Simulation summary

When a vacuum-separated HfO₂ (100) slab containing 7 cation planes and constructed from the antipolar orthorhombic structure (space group Pbca) (indexed on a 10.0 × 5.2 × 5.0 Å cell, bare) is calculated with r2SCAN+rVV10 (remark: not checked against measurements), the surface stress f along the 5.04 Å cell axis (f > 0 for tension) is 0.50 N/m, the diagonal component of the surface stress tensor perpendicular to the 5.04 Å lattice vector (tension taken as positive) is 2.94 N/m and the absolute shear surface stress along the 5.04 Å lattice vector is 4.02 N/m. We ran rev-vdW-DF2 on the transition state for diffusion of N into the Ti(0001) surface (1.9 N atoms/nm², between its most stable site on the surface and that up to 2.15 Å deep) (remark: magnetic, but relaxed without spin) and found that its z(N) − z(top atoms of clean surface) is -0.39 Å, its minimum N–Ti interatomic distance is 1.98 Å and its partial charge on N from Bader analysis is -1.70 e. We ran DFT-LDA on Si,Sn-codoped polar orthorhombic ZrO₂ (Pca2₁) with 3.12% Si and 3.12% Sn on the cation sites (stress-free, one quasi-random Zr30SiSnO64 cell, uniform polarization reversal with the polar and spacer layers swapping roles) (remark: not checked against measurements; the band's highest image may be no saddle) and found that its energy barrier for polarization reversal is 18.1 meV per formula unit. We ran r2SCAN+rVV10 on wurtzite AlN with oxygen substituted on 6.25% of anion sites and a compensating cation-vacancy concentration of 2.08% of cation sites ((0001) film at -1% biaxial strain, Al47N45O3 cell, uniform polarization reversal through the layered hexagonal structure) (remark: not checked against measurements) and found that its energy barrier for polarization reversal is 482.8 meV per formula unit and its total energy change on polarization reversal with the dopant configuration frozen is 0.0 meV per formula unit. When the etch step (*Si)2SiCl2 + F2(g) → (*Si)SiCl2F + *SiF (F2 breaking the Si-Si back bond; once the site has reacted with 1 Cl2) on Si(111), with one Cl on each top Si atom (1.15 nm² cell) is calculated with ωB97M-V//r2SCAN+rVV10 (remark: not checked against measurements; an adsorbed atom starts beneath the surface; includes the strain of a crowded layer), the reaction energy relative to the separated reactants is -8.04 eV. We ran HSE06 ΔSCF on r2SCAN geometries on a Ga atom (with a share of the trapped electrons; neighbours O at 1.90, 1.91 and 1.97 Å; nearest metal Zn at 2.46 Å; 2.39 Å from the defect) at interstitial H (charge -1; as a hydroxyl; nearest metals Ga at 2.4 Å, Ga at 2.5 Å, Zn at 2.8 Å, Ga at 2.9 Å and Ga at 3.0 Å) in gallium zinc oxide (amorphous, 5 Ga per 1 Zn) (remark: not checked against measurements; a learned potential made the glass; metals trap two of the electrons; includes a lasting rearrangement of the glass; without the cell's charged background, about 0.2 eV higher per unit of positive charge) and found that its ΔBE(Ga 2p) relative to the Ga mean in the defect-free film is -0.82 eV. We ran r²SCAN on GB diffusion of Ru in fcc Ir, Σ9 (221)[1-10] symmetric tilt boundary (remark: this method missed its lab check) and found that its energy difference between substitutional Ru and the most stable state of Ru there is 0.00 eV and its energy of the Ru_Ir–V_Ir pair relative to the most stable Ru state there is 1.37 eV. We ran BEEF-vdW on rev-vdW-DF2 geometries on an ordered monolayer of the sulfonic acid C6H6O3S (R-SO3H → RSO3* + H*, R = phenyl, H* on a surface anion) on clean GaN(10-10) (2.43 molecules per nm², 2 per cell) (remark: this kind of calculation missed its lab check; such changes were mostly too negative) and found that its coating-induced work function change Δφ from the vacuum level shift under flat-band conditions is -0.52 eV.